First-principles data

According to r²SCAN+D3(BJ), AsTeS2 (P1) has a ΔH<sub>f</sub> of -0.10 eV atom⁻¹.